## orthorhombic perovskite yttrium orthoscandate
HSE06 hybrid DFT results
magnetic moment: 0.00 Bohr magnetons per atom

## Mo2 Nb3 (I4/mmm)
r2SCAN meta-GGA results
magnetic moment: 0.00 Bohr magnetons per atom

## Fe3 Mn1 Nb2 (P63/mmc)
r2SCAN meta-GGA results
magnetic moment: 0.35 Bohr magnetons per atom

## Co1 Ge2 Hf1 (Pbam)
r2SCAN meta-GGA results
magnetic moment: 0.00 Bohr magnetons per atom

## Cl6 Li3 Tl1 (C2/m)
r2SCAN meta-GGA results
magnetic moment: 0.00 Bohr magnetons per atom

## As3 Ge2 Mg2 P1 (C2)
r2SCAN meta-GGA results
magnetic moment: 0.00 Bohr magnetons per atom

## Co8Pt3 (C2/m)
r2SCAN meta-GGA results
magnetic moment: 1.49 Bohr magnetons per atom

## xifengite (Fe5Si3)
r2SCAN meta-GGA results
magnetic moment: 0.00 Bohr magnetons per atom
measured: saturation moment per atom 0.606 μB (D8_8 (Mn5Si3 type), 0 K)

## Cu3 Se2 Ta1 Te2 (Cmm2)
r²SCAN+rVV10 results
magnetic moment: 0.00 Bohr magnetons per atom

## In2 P1 Sb1 (I-42d)
HSE06 hybrid DFT results
magnetic moment: 0.00 Bohr magnetons per atom

## Cs2 P2 Si1 (Ibam)
LAK results
magnetic moment: 0.00 Bohr magnetons per atom

## copper(II) orthoarsenate (P-1)
r²SCAN+U results
magnetic moment: 0.00 Bohr magnetons per atom

## Ag1 Cd1 Ga1 S3 (Cm)
r²SCAN+rVV10 results
magnetic moment: 0.00 Bohr magnetons per atom

## Ge1 Tc2 (I4/mmm)
r2SCAN meta-GGA results
magnetic moment: 0.00 Bohr magnetons per atom

## tetragonal AISe
r²SCAN+rVV10 results
magnetic moment: 0.00 Bohr magnetons per atom

## In4 La1 Ni1 (Cmcm)
r2SCAN meta-GGA results
magnetic moment: 0.00 Bohr magnetons per atom

## F2 K1 Li1 (P4/nmm)
r2SCAN meta-GGA results
magnetic moment: 0.00 Bohr magnetons per atom

## Mg8PdPt2 (C2/m)
r2SCAN meta-GGA results
magnetic moment: 0.00 Bohr magnetons per atom

## BaZr(BO3)2 (R-3c)
HSE06 hybrid DFT results
magnetic moment: 0.00 Bohr magnetons per atom

## MgBeSi2Sb4 (I-4)
r2SCAN meta-GGA results
magnetic moment: 0.00 Bohr magnetons per atom

## Al6 Fe1 Rh5 (Immm)
r2SCAN meta-GGA results
magnetic moment: 0.00 Bohr magnetons per atom

## Fe4 Nb1 Ti5 (R-3m)
revTPSS results
magnetic moment: 0.00 Bohr magnetons per atom

## Ag4 F5 Na1 (I4/m)
r2SCAN meta-GGA results
magnetic moment: 0.00 Bohr magnetons per atom

## Mg4Pt2Ag (R-3m)
r2SCAN meta-GGA results
magnetic moment: 0.00 Bohr magnetons per atom